First-principles data

| Compound | Space group | System | Method | Work function [eV] |
|---|---|---|---|---|
| Ir2SnAs4Te | Pnnm | (001) surface | r2SCAN | 4.8 |
| LaRu2B2(100) surface | No. 70 | - | r2SCAN+rVV10 | 3.4 |
| ScMg3(110) surface | No. 217 | - | r2SCAN | 3.4 |
| PtZnGe(110) surface | No. 216 | - | r2SCAN+rVV10 | 4.7 |
| Ti6O11 | C2/m | (010) surface | r2SCAN | 3.8 |
| Ir4GeSb3(001) surface | No. 11 | - | r2SCAN | 4.8 |
| CoRu3Si4(100) surface | No. 229 | - | r2SCAN | 4.6 |
| PdIrO4(10-1) surface | No. 10 | - | r2SCAN | 6.9 |
| V2Mo2C3(201) surface | No. 12 | - | r2SCAN | 4.0 |
| RhIrP(113) surface | No. 131 | - | r2SCAN | 5.0 |
| Ti2TaGa2C2(0001) surface | No. 164 | - | r2SCAN | 4.2 |
| Mg2CuZn3(20-25) surface | No. 166 | - | r2SCAN | 3.9 |
| Ta9C2N7(01-18) surface | No. 166 | - | r2SCAN | 4.1 |
| Tb5Ag2Sb(114) surface | No. 140 | - | r2SCAN+rVV10 | 3.3 |
| ordered TiGa0.5Al0.5(110) surface | No. 123 | - | r2SCAN | 4.1 |
| MnNi2Al3(01-12) surface | No. 164 | - | r2SCAN | 4.7 |
| BaLaScRuSiO3(001) surface | No. 129 | - | PBEsol | 1.2 |
| Hf3BN(101) surface | No. 11 | - | r2SCAN | 3.5 |
| ZrNbTe8(110) surface | No. 124 | - | r2SCAN+rVV10 | 5.0 |
| NaYPd6B(110) surface | No. 216 | - | r2SCAN | 3.9 |
| ReGaSi | P4/nmm | (001) surface | r2SCAN | 3.9 |
| OsPt2(010) surface | No. 71 | - | r2SCAN | 5.4 |
| Ti2Mo3N6(0001) surface | No. 193 | - | r2SCAN | 3.5 |
| TaNiB(131) surface | No. 63 | NM calculation | r2SCAN | 4.1 |